r²SCAN+rVV10 predicts that Li2ReI6 (R32) has a largest atomic moment of 1.96 μB, a magnetisation of 0.00 T and a lead of parallel spins over the best other order of -7 meV per magnetic atom.

r2SCAN meta-GGA gives TiRhAl (Pnma) a largest atomic moment of 0.34 μB, a magnetisation of 0.11 T, a size of the spin polarisation at Fermi level of 4 % and a lead of parallel spins over the best other order of 3 meV per magnetic atom.